r2SCAN+U gives BaNi2SiO6 (space group P-1, #2) a calculated band gap of 0.4 eV.
DFT-r2SCAN gives Ni4Si7C (space group P-43m, #215) a net magnetic moment of 0.0 μB per atom.
DFT-r2SCAN predicts that the (10-11) surface of Zn5MnO5(OH)6F (space group P3m1) (no spin) (remark: may be polar) has a surface energy of 0.5 J/m².
DFT-r2SCAN predicts that MnZn2As2 (space group P-3m1, #164) has a shear modulus of 32 GPa and a Young's modulus of 84 GPa.
DFT-r2SCAN predicts that Mo3C2H (space group P-62m, #189) has a formation energy of 0.2 eV per atom.
r2SCAN+rVV10 gives Fe7Ge (space group Fm-3m, #225) a net magnetic moment of 2.3 μB per atom.
DFT-r2SCAN gives Ni3Pt (space group P63/mmc, #194) a volume of 12 Å³ per atom.
DFT-r2SCAN predicts that Cu5ScO4 (space group Pbcn) has a density of 5.89 g/cm³, an energy above competing phases of 52 meV/atom and a cohesive energy of 4.78 eV/atom.